- Sc<sub>4</sub>ZnMgO<sub>8</sub> [F-43m], uniaxial strain ε = +2.4% along [001]: DFT-r2SCAN atomic volume 12 Å³/atom
- PbHg<sub>2</sub>MgS<sub>4</sub> [P3m1]: GLLB-SC CBM effective mass 0.20 mₑ